Simulation summary

perovskite-type SrTiO3 in which hafnium replaces 1 of the titanium atoms in 4 formula units, P1 film in (110) orientation, strained 0% along both in-plane directions
functional: DFT (PBEsol)
remark: not checked against measurements; for one orientation of the dopants
lowest zone-center optical phonon frequency of the 20-atom cell without LO-TO splitting: 32 cm⁻¹
highest Γ-point optical phonon frequency (20-atom cell, without LO-TO splitting): 833 cm⁻¹

rock-salt MgO supercell with 1 of its 16 Mg atoms replaced by Ba, stress-free, space group Im-3m
functional: DFT (PBEsol)
remark: not checked against measurements
lowest zone-center optical phonon frequency of the 32-atom cell without LO-TO splitting: 101 cm⁻¹
highest Γ-point optical phonon frequency (32-atom cell, without LO-TO splitting): 691 cm⁻¹

KTaO3 crystallized in a perovskite lattice, stress-free, space group Pm-3m
functional: DFT (PBEsol)
remark: not checked against measurements
lowest zone-center optical phonon frequency of the 20-atom cell without LO-TO splitting: 56 cm⁻¹
highest Γ-point optical phonon frequency (20-atom cell, without LO-TO splitting): 920 cm⁻¹

rutile cell of 8 TiO2 formula units with 1 Ti replaced with Al and 1 H inserted interstitially, (110) epilayer commensurately strained on MoO2, most stable atomic arrangement identified, sp. gr. P1
functional: DFT (PBEsol)
remark: not checked against measurements
lowest zone-center optical phonon frequency of the 25-atom cell without LO-TO splitting: 82 cm⁻¹
highest Γ-point optical phonon frequency (25-atom cell, without LO-TO splitting): 3385 cm⁻¹

anatase TiO2 with 1 Bi for Ti and 1 Ta for Ti in 8 formula units, lowest arrangement found, stress-free, space group P1
functional: DFT (PBEsol)
remark: not checked against measurements
lowest zone-center optical phonon frequency of the 24-atom cell without LO-TO splitting: 47 cm⁻¹
highest Γ-point optical phonon frequency (24-atom cell, without LO-TO splitting): 908 cm⁻¹

rock-salt MgO supercell with 4 of its 16 Mg atoms replaced by Be, single SQS, (111) film coherently strained to VN, space group P1
functional: DFT (PBEsol)
remark: not checked against measurements; for one orientation of the dopants
lowest zone-center optical phonon frequency of the 32-atom cell without LO-TO splitting: 143 cm⁻¹
highest Γ-point optical phonon frequency (32-atom cell, without LO-TO splitting): 998 cm⁻¹

perovskite SrTiO3 with 2 N substituting for O and 1 O vacancy per 8 formula units, relaxed to zero stress, lowest-energy configuration sampled, SG P1
functional: DFT (PBEsol)
remark: not checked against measurements
lowest zone-center optical phonon frequency of the 39-atom cell without LO-TO splitting: 37 cm⁻¹
highest Γ-point optical phonon frequency (39-atom cell, without LO-TO splitting): 999 cm⁻¹

perovskite SrHfO3 with 1 Ga for Hf and 1 F for O in 8 formula units, lowest arrangement found, stress-free, space group P1
functional: DFT (PBEsol)
remark: not checked against measurements
lowest zone-center optical phonon frequency of the 40-atom cell without LO-TO splitting: 68 cm⁻¹
highest Γ-point optical phonon frequency (40-atom cell, without LO-TO splitting): 816 cm⁻¹